Calculated properties

- tetragonal TaPd₂Ni in P4/mmm: HSE03 average volume per atom 14.3 A^3/atom
- cubic YbPdAg₄ in F4̄3m: r²SCAN+SOC average volume per atom 18.9 A^3/atom
- monoclinic Co₂Fe₃ in C2/m: MEAM (force field) average volume per atom 11.5 A^3/atom
- ZrRhAuZn in I-4m2: MACE-MPA-0 (machine-learned potential) average volume per atom 16.8 A^3/atom
- SrNiZnGe2 in I4mm: HSE06 average volume per atom 19.2 A^3/atom
- Sr3Ti2SnO9 in P-3m1: MACE-MPA-0 (machine-learned potential) average volume per atom 12.7 A^3/atom
- monoclinic ZrPt₂Se₅Te in Cm: rVV10 average volume per atom 25.0 A^3/atom
- tetragonal Cu₂AgZn in P4mm: AM05 average volume per atom 13.2 A^3/atom
- SnSi7 in Cmm2: rev-vdW-DF2 average volume per atom 23.2 A^3/atom
- MgTiN2 in Pmmn: PET-OMAD-S (machine-learned potential) average volume per atom 11.8 A^3/atom
- TaOI3 in C2/m: MACE-MPA-0+D3(BJ) (machine-learned potential) average volume per atom 31.0 A^3/atom
- tetragonal PdAg₈ in I4/mmm: GFN1-xTB (tight binding) average volume per atom 18.6 A^3/atom
- orthorhombic RuRh₂ in Immm: PBEsol average volume per atom 13.4 A^3/atom
- tetragonal Cs₂SnCl₃I in I4mm: PET-MAD-S 1.6 (machine-learned potential) average volume per atom 40.8 A^3/atom
- tetragonal GaAlN₂ in P4/mmm, -1.5% uniaxial strain along [100]: PBEsol average volume per atom 8.8 A^3/atom
- tetragonal DyTi₂Co₂ in I4/mmm, +0.75% uniaxial strain along [100]: PBEsol average volume per atom 16.3 A^3/atom